Calculated properties

[r²SCAN] rhombohedral LaAlO3 (#167), interstitial vanadium diffusion, path: the lowest for long-range travel along one line, charge +2 (remark: rough, as the host's stress is far from linear; a rival form or path lies close; not checked against measurements): migration volume (positive if pressure raises the barrier) = 2.2 Å³
[HSE06 ΔSCF on r2SCAN geometries] amorphous oxide with a metal composition of In:Ga:Zn = 4:2:3, In atom (with a share of the trapped electrons; neighbours O at 2.21, 2.25, 2.25 and 2.35 Å; nearest metal In at 2.86 Å; 1.75 Å from the defect) at an O vacancy (charge 0; the missing O was bonded to 2 In and 1 Zn; nearest metals In at 1.8 Å, Zn at 2.0 Å, In at 2.1 Å, In at 3.5 Å and Ga at 3.5 Å) (remark: not checked against measurements; a learned potential made the glass): core-level In 3d binding-energy shift (relative to its element's mean in the defect-free film) = -0.26 eV
[r²SCAN] the Pd adatom on Si-terminated MnP-type PdSi(100), ideal cut (remark: this method missed its lab check on pure metals' adatoms; its lowest form is Pd on Si's site plus Si adatom; a lower form of the defect may exist; may not be converged with the cell's size; another, rearranged cut of this plane is lower; this ideal face wouldn't be stable in equilibrium): migration barrier (along [010]) = 0.45 eV, activation energy of diffusion, formation plus migration (along [010], stoichiometric crystal at 300 °C) = 0.80 eV, migration barrier counted from the lowest metastable state on its path (along [010]) = 0.25 eV
[harmonic transition-state theory on optB88-vdW//rev-vdW-DF2] reaction Ti(CH3)2Cp2* → Ti(cyclo[CCHCHCHCH])(CH3)2(Cp)* + H* on Si/Ti-terminated Ti5Si3(0001) (remark: the same calculation in rev-vdW-DF2 missed its lab check on barriers; the program warned about an electronic state; the barrier may be too low, as DFT didn't follow the whole path): log10 of the forward rate constant in s⁻¹ (200 °C) = 8.6, log10 of the forward rate constant in s⁻¹ (300 °C) = 9.3, log10 of the forward rate constant in s⁻¹ (400 °C) = 9.8, log10 of the reaction probability per collision from the gas (300 °C) = 0.0
[r2SCAN+rVV10] an O vacancy near the interface of amorphous SiO2 on monolayer MoS2, 8.0 Å into the amorphous SiO2 from interface 1, total charge +1, reaction: Si-H-Si → Si-Si + H on a nearby anion (remark: one path at one site in one model; may include a change elsewhere in the stack; the products have a lower arrangement; only H's modes are counted; not checked against measurements): zero-point correction to the forward barrier (with hydrogen) = -0.070 eV, zero-point correction to the forward barrier (with deuterium) = -0.050 eV, zero-point correction to the reverse barrier (with hydrogen) = -0.163 eV, zero-point correction to the reverse barrier (with deuterium) = -0.115 eV, zero-point correction to the reaction energy (with hydrogen) = 0.092 eV, zero-point correction to the reaction energy (with deuterium) = 0.065 eV
[PBEsol ΔSCF on r2SCAN+rVV10 geometries] monoclinic HfO2(-111) hydroxylated to 2.3 bridged and 2.3 terminal OH groups/nm², C atom (bonded to 3 H and N; one of 6 alike) of intact adsorbed HfCp(NMe2)3, at a coverage of 0.76/nm² (remark: not checked against measurements): core-level C 1s binding-energy shift (relative to C bonded to 3 H and N in gaseous HfCp(NMe2)3) = -0.29 eV
[LC-ωPBE-D3(BJ)/SMD//B3LYP-D4] Al-N bond breaking by HF2⁻(aq) in AlN modeled as an AlF2(H2O)-NHAl(OH)2(H2O) cluster, microsolvated by 3 extra waters, 1 mol/L etchant, metal binds the entering ligand first (remark: this method missed its lab check; includes the metal's uptake of water; the metal may hold too few waters; forms with a further bridge, which can be much lower, were left out): Gibbs energy of the reactant complex relative to the separated reactants (25 °C) = -7.6 kJ/mol, Gibbs energy of the first transition state relative to the separated reactants (Al-F forms, 25 °C) = 10.1 kJ/mol, Gibbs energy of the first intermediate relative to the separated reactants (with the bond whole and a new group other than water on the metal, 25 °C) = -29.3 kJ/mol, Gibbs energy of the second transition state relative to the separated reactants (Al-F forms, 25 °C) = -6.6 kJ/mol, Gibbs energy of the second intermediate relative to the separated reactants (with the bond whole and a new group other than water on the metal, 25 °C) = -43.4 kJ/mol, Gibbs energy of the third transition state relative to the separated reactants (Al-N breaks, 25 °C) = -5.7 kJ/mol
[r2SCAN on HSE06 geometries] hexagonal GaN, Ca_Ga–Li_Ga center, charge -2, spin 1/2, about Cs symmetry, nucleus: Ga with 4 N at 1.90 to 1.96 Å, 1.9 Å from the atom with the most spin, mean of 2 alike (remark: the isotropic part lacks core polarization; in a test radical the isotropic part was over 25% off the all-electron value): isotropic ⁶⁹Ga hyperfine coupling a = -104 MHz, axial ⁶⁹Ga hyperfine coupling b (A∥ = a + 2b) = -1.72 MHz
[HSE] a-HfO2 on a-InGaZnO4, O atom (bonded to 1 In at 2.07 Å, 1 Hf at 2.07 Å and 2 Zn at 2.18 to 2.25 Å; bonded to the added Hf; 2.5 Å into the amorphous InGaZnO4 from the interface) at Hf on Ga's site with added H (charge +2; 2.3 Å into the amorphous InGaZnO4 from the interface) in a stack (remark: one small model of the interface; includes a wider rearrangement of the stack): intrinsic-atomic-orbital (IAO) charge of O (ground state) = -0.98 e
[r²SCAN] chlorine diffusion along the CSL heterointerface of Mo(110) and N-terminated TaN(0001) in the WC structure, commensurate 15:14 interface supercell, rotated 0.4°, TaN strained 1.4%/-0.7% (remark: this method missed its lab check; an idealized interface): energy of the substitutional Cl above the most stable state of Cl there = 0.00 eV, energy of the pair of substitutional Cl and a vacancy on Mo sites above the most stable state of Cl there = 0.94 eV, energy of the Cl interstitial or interstitialcy above the most stable state of Cl there = 1.00 eV
[HSE06 on r2SCAN geometries] amorphous oxide of Ga and Zn in the atomic ratio 1:1, O atom (bonded to 2 Ga and 1 Zn; 2.52 Å from the defect) at interstitial H (charge -1; as H on metal; nearest metals Zn at 1.6 Å, Zn at 1.7 Å, Ga at 3.2 Å, Ga at 3.2 Å and Ga at 3.5 Å) (remark: such values missed their lab check; a learned potential made the glass; usually not the lowest form at this charge; includes a lasting rearrangement of the glass): quadrupole coupling C_Q of ¹⁷O = -3.98 MHz
[r²SCAN] layered hexagonal (held flat) Al0.75Sc0.25N with Mg on 2.08% of the cation sites and Si on 2.08% of the cation sites, stress-free, one quasi-random Al34Sc12SiMgN48 cell (remark: not checked against measurements): energy relative to the wurtzite phase = 124.8 meV per formula unit
[LAK on r2SCAN geometries] amorphous oxide of In and Zn in the atomic ratio 1:1, O atom (bonded to 1 In and 3 Zn; 2.64 Å from the defect) at an O vacancy (charge 0; the missing O was bonded to 2 In and 2 Zn; nearest metals In at 1.4 Å, Zn at 1.7 Å, In at 2.6 Å, Zn at 2.7 Å and Zn at 3.0 Å) (remark: such values missed their lab check; a learned potential made the glass; it may ionize in a larger cell): quadrupole coupling C_Q of ¹⁷O = -1.80 MHz
[r2SCAN+rVV10] Si30C10O55H30 supercell representing OSG (SiCOH) with 1 terminal methyl per 3 Si, reaction Si-O + H2S → Si-SH + H-O of one molecule with one Si-O bond, at the TS for cleavage of one typical Si–O bond (length 1.6 Å, Si–O–Si angle 145°, Si center bound to 4 O, departing O to 2 Si) (remark: the glass is a bond-switching model): imaginary wavenumber with the rest of the glass held still = 169 cm-1, distance from the attacked Si to the leaving O = 1.89 Å, distance from the attacked Si to the molecule's S = 2.35 Å, distance from the molecule's S to the transferred H = 1.74 Å, distance from the leaving O to the transferred H = 1.10 Å
[r2SCAN+rVV10] a-InGaZnO4 (6.9 OH/nm²), band of the bend of OH bonded to Ga and In (mixed with the bend of NH bonded to C and Si; the lower in wavenumber of 2 such; one mode per cell) at the reacting site before the step O-H* + O-SiH2(NHtBu)* → (O)2SiH2* + tBuNH2 (earlier: SiH2(NHtBu)2 binds at O-H and loses NHtBu as tBuNH2), cell area 1.2 nm² (remark: one small patch, and a learned potential made the glass): share of the named motion in the band = 48 %
[PBE0-D3(BJ)/SMD//B3LYP-D4] Si-O bond breaking by OH⁻(aq) in SiO2 modeled as a Si(OSiH3)F2-OSiH3 cluster, cluster-continuum, 1 added explicit waters, etchant at 1 M, addition–elimination via an adduct (remark: this method missed its lab check; with so few waters the separated reactants lie too high, so the etchant seems too reactive): Gibbs energy of the reactant complex relative to the separated reactants (25 °C) = 27.5 kJ/mol, Gibbs energy of the intermediate relative to the separated reactants (adduct, 25 °C) = -74.8 kJ/mol, Gibbs energy of the second transition state relative to the separated reactants (Si-O breaks and H transfer, 25 °C) = -15.7 kJ/mol, Gibbs energy of the product complex relative to the separated reactants (25 °C) = -66.5 kJ/mol
[RPBE ΔSCF on r2SCAN+rVV10 geometries] clean NiSi(010) surface (indexed in Pnma with b as the shortest axis), C atom (bonded to 3 H and C; one of 2 alike) of intact adsorbed iPrOH, at a coverage of 0.89/nm² (remark: not checked against measurements; the thin slab distorts; the surface is metastable, as it has a lower form; the hole is probably overscreened in this small cell): core-level C 1s binding-energy shift (relative to C bonded to 3 H and C in gaseous iPrOH, a mean over 2 such atoms, after adding the adsorbate-free surface's work function) = -0.54 eV
[optB88-vdW//rev-vdW-DF2] reaction Mo((CH3)3CN)2(N(CH3)2)2* → Mo(CH3C(CH2)(CH3)N)((CH3)3CN)(N(CH3)2)2* + H* on Si-terminated tetragonal MoSi2(112) precovered with 19.4 Mo per nm², surface cell area 1.65 nm² (remark: the same calculation in rev-vdW-DF2 missed its lab check on clean surfaces' barriers; the clean surface was searched harder than the layer; it binds differently on the clean surface): energy of the transition state less that on the clean surface, both relative to the gas = -4.17 eV
[HSE06 ΔSCF] SiO2 on 4H-SiC(1-100), O atom (bonded to 3 Si at 1.75 to 1.80 Å; 4.4 Å from the defect's centre; 2.8 Å into the amorphous SiO2 from the interface) at an O vacancy (charge +2; 5.4 Å into the amorphous SiO2 from the interface) in a stack (remark: atoms' shifts narrowly missed their lab check; one small model of the interface): core-level O 1s binding-energy shift (relative to the same atom without the defect) = 3.26 eV
[HSE] Si2N2O on Si(001), O atom (bonded to 2 Si at 1.60 to 1.62 Å with an angle of 116°; 2.6 Å from the defect's centre; 4.1 Å into the amorphous Si2N2O from the other interface) at a Si dangling bond (backed by two N and one O) with added OH (charge 0; 3.9 Å into the amorphous Si2N2O from the interface) in a stack (remark: one small model of the interface): intrinsic-atomic-orbital (IAO) charge of O (ground state) = -0.89 e
[DLPNO-CCSD(T)/CBS//B3LYP-D4 plus ωB97M-V/SMD solvation] formation of In(OH)2(OOH)(H2O) and Si(OH)4 from H2O2 and Si(OH)3(OIn(OH)2(H2O)) in an aqueous medium, 1 molar in pure water, molecules treated as undissociated, explicit solvent omitted (remark: checked against only a few measurements): Gibbs energy of reaction at 25 °C = 27.3 kJ/mol
[r²SCAN] amorphous In2O3, In atom (bonded to 4 O; to 5 O without the defect; 2.49 Å from the defect) at an O vacancy (charge 0; the missing O was bonded to 3 In; nearest metals In at 1.9 Å, In at 2.0 Å, In at 2.3 Å, In at 2.5 Å and In at 3.4 Å) (remark: such values missed their lab check, which had only other elements; a learned potential made the glass; it may ionize in a larger cell; includes a lasting rearrangement of the glass): quadrupole coupling C_Q of ¹¹⁵In = -137 MHz, field-gradient asymmetry η = 0.53
[RPBE] TiN (#225), ordered substitutional alloy with Ta occupying 1/8 of the Ti sites, neutral Ti7TaN8 cell of symmetry Fm-3m, in tension along [100], other stresses relaxed (remark: not checked against measurements; earlier instabilities weren't tested; the pure host has one before its peak): ideal tensile strength (first peak of the true stress) = 28.2 GPa, engineering tensile strain at the peak stress = 12.5 %
[PBEsol on HSE06 geometries] 2H-AlN, O_N–S_N center, charge +1, spin 1/2, about C1 symmetry, nucleus: Al with 4 N at 1.87 to 1.89 Å, 5.01 Å from the atom with the most spin (remark: this charge is never the stable one): quadrupole coupling eQVzz/h of ²⁷Al = 1.47 MHz, net spin on the atom (in its Voronoi cell) = 0.013 electrons